rev-vdW-DF2 predicts that CuGe$_{2}$Zn$_{3}$O$_{6}$ in No. 99 (under 3 GPa pressure) (remark: doubtful) has a density of states within about 0.4 eV of the Fermi energy of 0.154 states/eV per atom.

DFT (PBEsol) predicts that Co$_{3}$PdGeSi in No. 51 has a density of states within about 0.4 eV of the Fermi energy of 0.958 states/eV per atom, a spin polarization near E$_{F}$ of -22.36 % and a maximum local spin moment of 1.065 μ_B.